DFT results

- Si2Cl6 on θ-TaN(0001), clean Ta-terminated slab, coverage 1.12 per nm², intact: rev-vdW-DF2 (remark: the same calculation in r2SCAN+rVV10 missed its lab check; the surface is metastable, as it has a lower form; at best metastable, as a reacted form is lower in r2SCAN+rVV10) adsorption energy (negative if bound) -0.69 eV
- GaN (wurtzite), Zn content 8.33% and Hf content 8.33% of cation sites, (0001) film at +2% biaxial strain, one quasi-random Ga40Zn4Hf4N48 cell, lowest unconstrained path found for polarization reversal in 48 formula units: r2SCAN meta-GGA (remark: not checked against measurements; a harder search found a lower structure) switching barrier 94.5 meV per formula unit